Formula; Symmetry; Functional; Result
Ag2HgGeTe4; I-42m; PET-OMAD-S+D3(BJ) (machine-learned potential); "elastic constant C44 20.75 GPa; Poisson's ratio (Hill average) 0.378; longitudinal speed of sound in a polycrystal 3.164 km/s; transverse speed of sound in a polycrystal 1.400 km/s; elastic Debye temperature 150.9 K"
Fe3Co2Pt7Ni2; P4/mmm; EAM (force field); "elastic constant C44 89.94 GPa; Poisson's ratio (Hill average) 0.376"
KInTe2; I4/mcm; DFT-PBEsol; "elastic constant C44 9.98 GPa; Poisson's ratio (Hill average) 0.247; longitudinal speed of sound in a polycrystal 2.616 km/s; transverse speed of sound in a polycrystal 1.516 km/s; elastic Debye temperature 155.7 K"
BaLaPSe; R3m, No. 160; DFT-PBEsol; "elastic constant C44 40.76 GPa; Poisson's ratio (Hill average) 0.259; longitudinal speed of sound in a polycrystal 4.328 km/s; transverse speed of sound in a polycrystal 2.469 km/s; elastic Debye temperature 260.9 K"
ordered SrS0.2Se0.8; I4/mmm, No. 139; PET-OMat-S (machine-learned potential); "elastic constant C44 22.21 GPa; Poisson's ratio (Hill average) 0.221; longitudinal speed of sound in a polycrystal 4.277 km/s; transverse speed of sound in a polycrystal 2.559 km/s; elastic Debye temperature 269.5 K"
Pt5NiCu4; P4/mmm, No. 123; MACE-MPA-0 (machine-learned potential); "elastic constant C44 94.65 GPa; Poisson's ratio (Hill average) 0.334; longitudinal speed of sound in a polycrystal 4.157 km/s; transverse speed of sound in a polycrystal 2.077 km/s; elastic Debye temperature 289.6 K"
L10 AuCu; -; PET-OMat-S (machine-learned potential); "elastic constant C44 59.02 GPa; Poisson's ratio (Hill average) 0.403; longitudinal speed of sound in a polycrystal 3.495 km/s; transverse speed of sound in a polycrystal 1.409 km/s; elastic Debye temperature 193.1 K"
VAl5; P6_322, No. 182; MACE-MPA-0 (machine-learned potential); "elastic constant C44 57.92 GPa; Poisson's ratio (Hill average) 0.271; longitudinal speed of sound in a polycrystal 7.273 km/s; transverse speed of sound in a polycrystal 4.079 km/s; elastic Debye temperature 548.1 K"